BiScO3 (space group C2/c) by HSE06 -> calculated VBM–CBM gap 3.9 eV
La₂Ni₄Ge₃As (space group No. 99) by r²SCAN -> B0 113 GPa
strontium gallium oxide (Sr₃Ga₂O₆) (space group No. 12) by HSE06 with spin-orbit coupling where it matters, over all directions -> electron band mass 0.36 m_e
GdScO2 (space group R-3m), neutral O vacancy by r²SCAN -> change in total cell magnetization due to one vacancy 2 Bohr magnetons
intermetallic Co₂Pd (space group No. 139) by r²SCAN -> Wulff shape elongation 1, equilibrium morphology flatness 1.01, fraction of the Wulff shape covered by the predominant {hkl} family 44 %, surface energy weighted by Wulff facet area fractions 1.94 J/m², energy of formation of a 5 nm nanocrystal 0.238 eV/atom, ECS sphericity 0.96
wurtzite LiCl by EOM-CCSD -> mean photon energy of the F-centre absorption band by equation-of-motion CCSD 3.53 eV, lowest F-center absorption energy (EOM-CCSD) 3.50 eV, energy splitting ΔE of the F center's optical absorption band in EOM-CCSD 0.08 eV
Al4SnC4 (space group P63mc) by HSE06 -> calculated Eg^dir 2.39 eV, calculated band gap with SOC 1.43 eV
intermetallic Ca₂Pt₂Pb (space group No. 15) by r²SCAN -> atomic volume 23 Å^3/atom
manganese iron zinc nitride (Mn₂FeZnN) (space group No. 123), (111) surface by r²SCAN -> WF 4.7 eV
silver hafnium tin oxide (AgHf₁₂Sn₃O₃₂) (space group No. 1) by r²SCAN -> atomic volume 12 Å^3/atom
Cu2HgIn2S5 (space group Cm), Sn on Cu's site by r2SCAN, against HSE06's band edges -> depth of the deepest CTL from the closest band edge 0.36 eV, defect emission peak energy 0.13 eV, classical barrier for nonradiative carrier capture 0.02 eV
sodium manganese chromium fluoride (NaMnCrF₆) (space group No. 150) by r2SCAN+U -> density 3.49 g/cm^3, E_hull (compound itself excluded from the hull) -13 meV/atom; vs experiment: density 3.52 g/cm³ (single crystal)